orthorhombic IrCo5Nb2 (space group Amm2, no. 38); DFT-r2SCAN; 11 component of the elastic stiffness tensor in Voigt notation: 389 GPa; 12 component of the elastic stiffness tensor in Voigt notation: 118 GPa; 13 component of the elastic stiffness tensor in Voigt notation: 113 GPa; 22 component of the elastic stiffness tensor in Voigt notation: 356 GPa; 23 component of the elastic stiffness tensor in Voigt notation: 151 GPa; 33 component of the elastic stiffness tensor in Voigt notation: 349 GPa